DFT results

C$_{34}$H$_{18}$O$_{20}$Sr$_5$ (P-1)
functional: r2SCAN+rVV10 shifted to the HSE06 gap
direct absorption edge (α = 1 μm⁻¹): 4.67 eV
calculated onset–gap separation (E$_{onset}$ − E$_{gap}$): 0.00 eV
direct absorption edge (α = 10 μm⁻¹): 4.78 eV
α$_{dir}$(589 nm): 0.00 per μm
theoretical maximum power conversion efficiency of a 0.5 μm thick solar cell from direct absorption: 0.0 %

PbHF$_3$ (P2$_1$/m)
functional: r2SCAN shifted to the HSE06 gap
direct absorption edge (α = 1 μm⁻¹): 6.24 eV
calculated onset–gap separation (E$_{onset}$ − E$_{gap}$): 0.39 eV
direct absorption edge (α = 10 μm⁻¹): 6.59 eV
α$_{dir}$(589 nm): 0.00 per μm
theoretical maximum power conversion efficiency of a 0.5 μm thick solar cell from direct absorption: 0.0 %